Computed values

[HISS] La on Si's site with added H near the interface of nitrided SiO2 on the polar faces of 4H-SiC, nitrided SiO₂/4H-SiC interface 1 (Si face, (0001)), 2.9 Å into the 4H-SiC (remark: one site in one model; one charge is only metastable; not checked against measurements): E(-1/-2) − EV in terms of the 4H-SiC valence band edge = 3.69 eV
[HSE] a C vacancy near the interface of Al2O3 on 4H-SiC(0001), 1.4 Å into the 4H-SiC from interface 1, the Si face, (0001), of 4H-SiC against Al2O3, at a site bonded to 4 Si (remark: one site in one model; the defect moves or rebonds away from this site; not converged with the cell's size; this method missed its lab check): E(+4/+2) − EV in terms of the 4H-SiC valence band edge = 0.27 eV, energy of the 4H-SiC CBM above the +4/+2 transition level = 2.86 eV, trap energy ET − EV for the +4/+2 transition, with respect to the a-Al₂O₃ valence band = 1.86 eV, E_CBM(a-Al₂O₃) − ε(+4/+2) = 3.58 eV